Calculated properties

Pd diffusion in bulk fcc Cu
functional: GGA-PBEsol
remark: the same calculation in r2SCAN missed its lab check
migration barrier of the pair of substitutional Pd and a vacancy on Cu sites: 0.98 eV